Computed values

| formula | space group | case | theory | remark | result |
|---|---|---|---|---|---|
| In2BiO5 | No. 15 | - | BEEF-vdW | doubtful: the cells may differ in a second way, such as a distortion that only some of them made, so their differences needn't come from the stated change | theoretical band gap 0.00 eV |
| Mg2CdZnTe4 | No. 160 | neutral magnesium-on-cadmium antisite defect, 32-atom simulation cell, with respect to the elemental phases | GGA-PBEsol | - | formation energy E_f -0.88 eV |
| Fe3Al4 | I4/mmm | (100) surface, 5.9 Å film | HSE | doubtful: the cells may be in different spin or electronic states, so their differences needn't come from the stated change | density of states N(E) averaged over approximately EF ± 0.2 eV 0.280 states/eV per atom; spin polarisation of the electronic states near the Fermi level -33.94 %; maximum local spin moment 3.005 μ_B |
| SrRhIrGe2 | No. 119 | neutral rhodium monovacancy, 25-atom simulation cell, with respect to the elemental phases | HSE | doubtful: it includes the strain energy of another functional's geometry | formation energy E_f 2.15 eV |
| CrCo4 | No. 87 | (110) surface plane, film thickness 3.9 Å | MEAM (force field) | - | surface energy γ 2.16 J/m2 |
| La2GaN3 | No. 15 | (001) surface plane, film thickness 11.9 Å | PET-OMat-S (machine-learned potential) | - | surface energy γ 1.13 J/m2 |
| Nb4CrFeB4 | No. 83 | - | r²SCAN | - | formation energy -0.66 eV/atom |
| ZrCrAlC | P-6m2 | (11-20) surface, 4.6 Å film | r²SCAN | - | density of states N(E) averaged over approximately EF ± 0.2 eV 0.438 states/eV per atom; spin polarisation of the electronic states near the Fermi level -2.34 %; maximum local spin moment 0.640 μ_B |